wurtzite AlN [P63mc], interstitial Al, charge 0, spin 1/2, about Cs symmetry, nucleus: N with 4 Al at 1.85 to 1.90 Å, 3.65 Å from the atom with the most spin | r²SCAN on HSE06 geometries (remark: in a test radical the isotropic part was over 25% off the all-electron value) | isotropic part of the nitrogen-14 hyperfine tensor: 32.7 MHz | b(¹⁴N) in A∥ = a + 2b: 2.84 MHz
β-Si3N4 [P63/m], interstitial C, charge +1, spin 1/2, about C1 symmetry, nucleus: N with 3 Si at 1.71 to 1.73 Å, 2.77 Å from the atom with the most spin | DD-PBE0 on HSE06 geometries | isotropic part of the nitrogen-14 hyperfine tensor: 6.15 MHz | b(¹⁴N) in A∥ = a + 2b: 1.24 MHz | CQ(¹⁴N): -2.10 MHz | spin density integrated over the atom's Voronoi cell: 0.022 electrons
wurtzite gallium(III) nitride, fluorine substitutional on nitrogen, charge +1, spin 1/2, about Cs symmetry, nucleus: N with 4 Ga at 1.90 to 1.98 Å, 3.29 Å from the atom with the most spin | DD-PBE0 on HSE06 geometries (remark: this charge is never the stable one) | isotropic part of the nitrogen-14 hyperfine tensor: 5.49 MHz | b(¹⁴N) in A∥ = a + 2b: 0.63 MHz | CQ(¹⁴N): 0.46 MHz | spin density integrated over the atom's Voronoi cell: 0.016 electrons
Si2N2O [Cmc21], N on O's site next to a vacancy of O, charge 0, spin 1/2, about Cs symmetry, nucleus: N with 3 Si at 1.72 to 1.73 Å, 2.74 Å from the atom with the most spin, mean of 2 alike | DD-PBE0 on HSE06 geometries | isotropic part of the nitrogen-14 hyperfine tensor: 1.71 MHz | b(¹⁴N) in A∥ = a + 2b: 1.68 MHz | CQ(¹⁴N): -2.10 MHz | spin density integrated over the atom's Voronoi cell: 0.026 electrons